DFT results

crystal; symmetry; system; method; result
Ni4Pd4Rh; #139; (110)-oriented surface, 5.6 Å thick; PBEsol+DMFT; "max. long-lived d moment (PM state) 0.626 μB; max. instantaneous d moment 1.255 μB; mass enhancement m*/m 2.365"
AlCuNiCo; #216; Sn atom occupying an Al lattice site, 1-in-8 replacement; PBEsol+DMFT; "max. long-lived d moment (PM state) 0.334 μB; max. instantaneous d moment 1.404 μB"
V2TiHfO8; #44; neutral vanadium monovacancy (site 1 of 2), 36-atom simulation cell; PBEsol+DMFT; "max. long-lived d moment (PM state) 0.804 μB; max. instantaneous d moment 1.573 μB"
chalcopyrite CdGeP2; I-42d; V substituting for Ge, 1 in 8; PBEsol+DMFT; "max. long-lived d moment (PM state) 1.208 μB; max. instantaneous d moment 2.008 μB"
MoTi4C4; #87; -; PBEsol+DMFT; "max. long-lived d moment (PM state) 0.154 μB; max. instantaneous d moment 1.746 μB; mass enhancement m*/m 1.106"
wurtzite CdSe; P63mc; Nb substituting for Cd, 5.56% Nb; PBEsol+DMFT; "max. long-lived d moment (PM state) 1.991 μB; max. instantaneous d moment 2.317 μB"
MnRbCl2Br; #140; neutral Mn monovacancy, 40-atom simulation cell; PBEsol+DMFT; "max. long-lived d moment (PM state) 4.852 μB; max. instantaneous d moment 4.867 μB"
Al3Co2; #164; -; PBEsol+DMFT; "max. long-lived d moment (PM state) 0.171 μB; max. instantaneous d moment 1.332 μB; mass enhancement m*/m 1.335"
TiNi6Ge; P4/mmm; -; PBEsol+DMFT; "max. long-lived d moment (PM state) 0.056 μB; max. instantaneous d moment 1.600 μB"
Mn3Ge; #194; Be atom occupying a Ge lattice site, doped with 25% beryllium; PBEsol+DMFT; "max. long-lived d moment (PM state) 1.554 μB; max. instantaneous d moment 2.426 μB"
MnBaP2Se8; #147; -; PBEsol+DMFT; "max. long-lived d moment (PM state) 3.500 μB; max. instantaneous d moment 3.701 μB"
RhFe4Cr; #216; -; PBEsol+DMFT; "max. long-lived d moment (PM state) 3.838 μB; max. instantaneous d moment 4.030 μB"
L21 AlCo2Ta; -; Zr atom occupying a Ta lattice site, 1-in-8 replacement; PBEsol+DMFT; "max. long-lived d moment (PM state) 0.517 μB; max. instantaneous d moment 1.463 μB"
strontium metasilicate; #221; Nb atom occupying a Si lattice site, doped with 25% niobium; PBEsol+DMFT; "max. long-lived d moment (PM state) 0.890 μB; max. instantaneous d moment 1.502 μB"
dicobalt nitride; #162; -; PBEsol+DMFT; "max. long-lived d moment (PM state) 0.303 μB; max. instantaneous d moment 1.538 μB; mass enhancement m*/m 1.673"
Sc3RuCo2Sn3; P-62m; -; PBEsol+DMFT; "max. long-lived d moment (PM state) 0.380 μB; max. instantaneous d moment 1.458 μB"